The Ga–Cl complex (Ga_Si–Cl_C) in 4H-CSi (minimum-energy configuration at every charge state) was studied in DFT (r2SCAN) (remark: not checked against measurements), where its relaxation volume (charge +2, Fermi level at the valence band top) equals 13.7 Å³, its relaxation volume (charge +2, Fermi level at the conduction band bottom) equals 14.4 Å³, its slope of the formation energy with tensile biaxial strain in the (001) plane (charge +2, Fermi level at the valence band top) equals -423 meV/%, its slope of the formation energy with tensile strain under uniaxial stress along [100] (charge +2, Fermi level at the valence band top, minimum over orientations) equals -188 meV/% and its slope of the formation energy with tensile strain under uniaxial stress along [100] (charge +2, Fermi level at the valence band top, maximum over orientations) equals -159 meV/%.

Within DD-r2SCAN, Pd substituting for Ga (Pd_Ga) in CuAu-type In0.5Ga0.5As (ordered alloy, ground-state structure in each charge state) (remark: the spin is unsure; not checked against measurements) is found to have a relaxation volume (charge -1, Fermi level at the valence band top) of -2.4 Å³, a relaxation volume (charge -1, Fermi level at the conduction band bottom) of -18.4 Å³, a slope of the formation energy with tensile biaxial strain in the (001) plane (charge -1, Fermi level at the valence band top) of -84 meV/% and a slope of the formation energy with tensile strain under uniaxial stress along [100] of the tetragonal cell (charge -1, Fermi level at the valence band top) of -41 meV/%.

The Sn–O complex (Sn_In–O_P) in indium phosphide InP (minimum-energy configuration at every charge state) was studied in DD-r2SCAN, where its relaxation volume (charge 0) equals -15.7 Å³, its slope of the formation energy with tensile biaxial strain in the (001) plane (charge 0) equals 63 meV/%, its slope of the formation energy with tensile strain under uniaxial stress along [110] (charge 0, minimum over orientations) equals -15 meV/% and its slope of the formation energy with tensile strain under uniaxial stress along [110] (charge 0, maximum over orientations) equals 78 meV/%.

The V_Pd–C complex in palladium silicide Pd2Si in P-62m, no. 189 (most favorable of the nonequivalent Pd sites, C surrounded by 2 Si and 2 Pd atoms) was studied in DFT (r2SCAN) (remark: rough, from a coarse k-mesh), where its relaxation volume equals 3.7 Å³.

The S–Li complex (S_N–Li_Ga) in gallium nitride GaN (minimum-energy configuration at every charge state) was studied in HSEsol (remark: not checked against measurements), where its relaxation volume (charge +1, Fermi level at the valence band top) equals 11.9 Å³, its relaxation volume (charge +1, Fermi level at the conduction band bottom) equals 17.8 Å³, its slope of the formation energy with tensile biaxial strain in the (001) plane (charge +1, Fermi level at the valence band top) equals -320 meV/%, its slope of the formation energy with tensile strain under uniaxial stress along [100] (charge +1, Fermi level at the valence band top, minimum over orientations) equals -111 meV/% and its slope of the formation energy with tensile strain under uniaxial stress along [100] (charge +1, Fermi level at the valence band top, maximum over orientations) equals -99 meV/%.

The La–C complex (La_Al–C_O) in corundum (Al2O3) (minimum-energy configuration at every charge state) was studied in hybrid DFT (HSE06) (remark: not checked against measurements), where its relaxation volume (charge -1, Fermi level at the valence band top) equals 24.7 Å³ and its relaxation volume (charge -1, Fermi level at the conduction band bottom) equals 16.5 Å³.

The Nb–vacancy pair (V_Ti–Nb_Ti) in α-Ti in P63/mmc, no. 194 (most stable configuration on the diffusion path) was studied in DFT-PBEsol (remark: a rival form or path lies close; this method missed its lab check), where its relaxation volume equals -5.7 Å³.

Interstitial Zr in hexagonal La2O3 in P-3m1 (in the lowest form on its migration path) was studied in DFT (r2SCAN) (remark: a rival form or path lies close; not checked against measurements), where its relaxation volume (charge +2, Fermi level at the valence band top) equals 13.8 Å³ and its relaxation volume (charge +2, Fermi level at the conduction band bottom) equals 14.4 Å³.

Within DFT (r2SCAN), the Ti–B complex (Ti_Hf–B_Si) in HfO4Si in I41/amd, no. 141 (minimum-energy configuration at every charge state) (remark: not checked against measurements) is found to have a relaxation volume (charge -1, Fermi level at the valence band top) of -11.2 Å³, a relaxation volume (charge -1, Fermi level at the conduction band bottom) of -15.2 Å³, a slope of the formation energy with tensile biaxial strain in the (001) plane (charge -1, Fermi level at the valence band top) of 220 meV/%, a slope of the formation energy with tensile strain under uniaxial stress along [100] (charge -1, Fermi level at the valence band top, minimum over orientations) of 99 meV/% and a slope of the formation energy with tensile strain under uniaxial stress along [100] (charge -1, Fermi level at the valence band top, maximum over orientations) of 110 meV/%.

Within DFT (r2SCAN), C hopping between interstitial positions in titanium aluminum nitride TiAlN2 in I41/amd, no. 141 (kick-out ground state C_N, highest-energy saddle point of three-dimensional diffusion, nearest neighbours of C: 2 N, 1 Al, 1 Ti) (remark: rough, from a coarse k-mesh) is found to have a relaxation volume of 13.0 Å³.

Within DFT (r2SCAN), the O interstitial (O_i) in Re in P63/mmc, no. 194 (energetically preferred site, O with 4 neighboring Re) (remark: rough, from a coarse k-mesh) is found to have a relaxation volume of 10.0 Å³.

Al on Y's site next to Zr on Y's site in cubic Y2O3 in Ia-3 (in its lowest form at each charge) was studied in hybrid DFT (HSE06) (remark: not checked against measurements), where its relaxation volume (charge +2, Fermi level at the valence band top) equals -17.9 Å³ and its relaxation volume (charge +2, Fermi level at the conduction band bottom) equals -8.6 Å³.

Within DFT (r2SCAN), the H–P complex (H_i–P_Te) in zinc telluride ZnTe (minimum-energy configuration at every charge state) (remark: not checked against measurements) is found to have a relaxation volume (charge 0) of -4.8 Å³, a slope of the formation energy with tensile biaxial strain in the (001) plane (charge 0) of 14 meV/%, a slope of the formation energy with tensile strain under uniaxial stress along [110] (charge 0, minimum over orientations) of -2 meV/% and a slope of the formation energy with tensile strain under uniaxial stress along [110] (charge 0, maximum over orientations) of 15 meV/%.

Within DD-r2SCAN, the vacancy–Zr complex (V_In–Zr_In) in c-In2O3 (minimum-energy configuration at every charge state) (remark: not checked against measurements) is found to have a relaxation volume (charge -2, Fermi level at the valence band top) of 5.7 Å³, a relaxation volume (charge -2, Fermi level at the conduction band bottom) of -5.7 Å³, a slope of the formation energy with tensile biaxial strain in the (001) plane (charge -2, Fermi level at the valence band top, minimum over orientations) of -83 meV/%, a slope of the formation energy with tensile biaxial strain in the (001) plane (charge -2, Fermi level at the valence band top, maximum over orientations) of -57 meV/%, a slope of the formation energy with tensile strain under uniaxial stress along [110] (charge -2, Fermi level at the valence band top, minimum over orientations) of -57 meV/% and a slope of the formation energy with tensile strain under uniaxial stress along [110] (charge -2, Fermi level at the valence band top, maximum over orientations) of 9 meV/%.

The N–Li complex (N_O–Li_Mg) in magnesium oxide MgO (minimum-energy configuration at every charge state) was studied in DFT (r2SCAN) (remark: not checked against measurements), where its relaxation volume (charge +3, Fermi level at the valence band top) equals 15.6 Å³ and its relaxation volume (charge +3, Fermi level at the conduction band bottom) equals 45.0 Å³.

Within DFT (r2SCAN), Be on Ga's site next to Fe on Ga's site in β-Ga2O3 in C2/m (in its lowest form at each charge) (remark: not checked against measurements) is found to have a relaxation volume (charge 0) of -6.4 Å³.